Computed values

r2SCAN gives V₃Te₄ (C2/m) a closest V–Te contact distance of 2.74 Å.